Calculated properties

Calculations on a sodium-on-barium substitution in rhombohedral BaTiO3 with r2SCAN yield a distance from the Na atom to its nearest neighbour, O (charge +1) of 2.27 Å and a displacement of the Na atom from the lattice site (charge +1) of 0.31 Å.